First-principles data

r2SCAN+rVV10 predicts that Zn adatom on a free-standing GaS monolayer containing a single top-layer S vacancy (at its deepest site) (remark: a lower state that displaces an atom of the sheet isn't counted) has an out-of-plane position relative to the sheet center plane of 1.78 Å, a QTAIM charge of Zn of 0.02 e, a local magnetic moment on the Zn atom from Hirshfeld partitioning of 0.45 μ_B and a total spin moment M_tot of 2 μ_B.

G0W0@r2SCAN + r2SCAN+rVV10 relaxation energies predicts that B at the Mo position (B_{Mo}) in 2H-MoTe2 (remark: a charge may not be stable; not converged with the cell's size; not checked against measurements) has a trap level E_t − E_v (+1/0) of -0.03 eV.

transition-state theory on r2SCAN+rVV10 gives the reaction Si-CH3 + H2S → Si-SH + CH4 of one molecule with one Si-CH3 bond in OSG (SiCOH) with one methyl group per three Si atoms (modeled as Si30C10O55H30) (at one 1.84 Å bond picked for a low product, with the attacked Si bonded to 3 O and 1 C, and the leaving C to 3 H and 1 Si at angles of 110°, 111° and 112° to the bond) (remark: not checked against measurements; the glass is a bond-switching model; no tunnelling or back reaction) a log10 of the attempt frequency in s⁻¹ at 900 °C, including the zero-point energy factor of 11.1.

HSE06 ΔSCF on r2SCAN+rVV10 geometries predicts that a surface C atom (bonded to C and 2 Si; 0.5 Å above the adsorbate-free surface's top heavy atom) beside adsorbed atomic O on bare (11-20) face of 4H-SiC (coverage 0.93 per nm²) (remark: a bond of the surface opens) has a C 1s core-level binding energy (CLBE, from the surface's pre-adsorption vacuum level, aligned to one measured peak) of 288.07 eV and a C 1s relative binding energy (substrate line set to zero) of 0.18 eV.